Calculated properties

Task: estimate the optB88-vdW result for sulfur-site antimony in SSeW in P-6m2, hexagonal (substitution level 1/8) (remark: doubtful: it includes the strain energy of another functional's geometry).
Answer: substitution energy 2.85 eV

Task: estimate the DFT (PBEsol) result for Au substituting for Ir in CaIrP in P213 (1 in 8).
Answer: substitution energy 0.65 eV

Q: What does DFT (PBEsol) give for iron-site aluminum in hafnium iron nitride Hf3FeN in Cmcm, orthorhombic (substitution level 1/6)?
A: The substitution energy is 0.13 eV.

Task: estimate the DFT (PBEsol) result for titanium-site iron (6-fold site) in epsilon-OTi (substitution level 1/18).
Answer: substitution energy 3.84 eV

Task: estimate the r2SCAN meta-GGA result for nitrogen-site carbon (next to 1 Si) in Ge4HfN8Si in R3m, rhombohedral (substitution level 1/32).
Answer: substitution energy 3.22 eV

Q: What does r2SCAN+D3(BJ) give for Ga substituting for Si (site 2 of 3) in SiC in C2 (1 in 15) (remark: doubtful: it includes the strain energy of another functional's geometry)?
A: The substitution energy is -0.55 eV.

Task: estimate the r2SCAN+D3(BJ) result for sulfur-site oxygen (site 1 of 2) in ordered ZrS0.5Se1.25Te0.25 in P3m1, trigonal (substitution level 1/6).
Answer: substitution energy -1.98 eV

Task: estimate the BEEF-vdW result for cadmium-site indium (site 2 of 3) in Cd3Se5TeZn3 in Cm, monoclinic (substitution level 1/9) (remark: doubtful: it includes the strain energy of another functional's geometry).
Answer: substitution energy 0.87 eV

Task: estimate the r2SCAN meta-GGA result for molybdenum-site tungsten in A15 Mo3Pt in Pm-3n, cubic (substitution level 1/24).
Answer: substitution energy 0.16 eV

Q: What does r2SCAN meta-GGA give for niobium-site vanadium in Heusler AlCo2Nb (substitution level 1/8)?
A: The substitution energy is 0.24 eV.

Task: estimate the BEEF-vdW result for calcium-site yttrium in calcium copper oxide CaCu3O4 in Cmmm, orthorhombic (substitution level 1/4) (remark: doubtful: it includes the strain energy of another functional's geometry).
Answer: substitution energy -1.86 eV

Q: What does r2SCAN+rVV10 give for bismuth-site tin in magnesium yttrium bismuth oxide Mg2YBiO6 in R3, rhombohedral (substitution level 1/4) (remark: doubtful: it includes the strain energy of another functional's geometry)?
A: The substitution energy is -0.64 eV.

Task: estimate the DFT (PBEsol) result for Cr substituting for Ti (site 2 of 2) in Ti2WMoC3 in P1 (1 in 8).
Answer: substitution energy 2.17 eV

Q: What does rVV10 give for sulfur-site chlorine in F5KN2O2S in P21/m, monoclinic (substitution level 1/4)?
A: The substitution energy is 6.80 eV.

Task: estimate the HSE06 hybrid DFT result for tantalum-site rhenium in tantalum telluride TaTe4 in C2/c, monoclinic (substitution level 1/6) (remark: doubtful: it includes the strain energy of another functional's geometry).
Answer: substitution energy 2.02 eV

Q: What does r2SCAN+rVV10 give for niobium-site gallium in 2H-NbS2 (substitution level 1/8) (remark: doubtful: it includes the strain energy of another functional's geometry)?
A: The substitution energy is 3.87 eV.